{"compound": "ZrAu2", "space_group": "I4/mmm, tetragonal", "method": "PBE+D3", "spin moment of Zr [μB]": 0.00}